ordered MnRh2Sn0.5Ge0.5 (113) surface [#123] by r2SCAN meta-GGA -> surface formation energy 1.71 J/m^2
Tm2GeTe4 [#91] by r²SCAN+rVV10 -> V/N 31.4 Å^3/atom